| Compound | Symmetry | Case | Theory | Remark | Result |
|---|---|---|---|---|---|
| EuCaMn4P4 | P2/m | -1.6% (001) biaxial strain | DFT (PBE) | - | near-Fermi-level density of states (DOS, window half-width ≈ 0.2 eV) 0.684 states/eV per atom; spin polarization P close to the Fermi level 26.95 %; max. atomic spin moment ms 6.420 μ_B; strain energy per atom 5.891 meV/atom; mean in-plane stress σ∥ (positive = tensile) -3.324 GPa |
| Li2GaScO4 | C2/m | - | DFT (PBEsol) | - | D_calc 4.228 g/cm3; mean nearest-neighbor separation 2.040 Å; a-axis length 9.857 Å; lattice parameter b 2.995 Å; lattice parameter c 5.192 Å; β (conventional cell) 99.32 degrees |
| AgCu | P3m1 | -0.75% (11-20) biaxial strain | DFT (PBEsol) | - | near-Fermi-level density of states (DOS, window half-width ≈ 0.2 eV) 0.287 states/eV per atom; mean magnitude of the group velocity on the Fermi surface 11.13 10⁵ m/s; mean in-plane stress σ∥ (positive = tensile) -1.212 GPa |
| TaSi2 | P6/mmm | - | DFT-LDA | doubtful: it includes the strain energy of another functional's geometry | energy relative to the Fddd phase 470.1 meV/atom |
| BaSrF4 | P4/mmm | - | PET-MAD-S 1.6 (machine-learned potential) | without LO-TO splitting | highest Γ-point phonon frequency 339 cm-1 |
| Cd3S2Se | P3m1 | +1.5% (0001) biaxial strain | PET-OMAD-S (machine-learned potential) | - | cell volume per atom 26.3 A^3/atom |
| ZnCdHfGeO6 | R3 | (0001)-plane biaxial strain: +2.25%, cell clamped out of plane | DFT (PBE) | - | mean nearest-neighbor separation 2.021 Å; min. O–1NN distance 1.952 Å; longest center-to-vertex distance in the O coordination polyhedron 2.223 Å |
| Li2PNbS6 | R3 | +2% uniaxial strain along [1-100], other dimensions held | PBE+D3(BJ) | - | strain energy per atom 1.133 meV/atom; stress along the uniaxial loading direction (positive for tension) 1.137 GPa |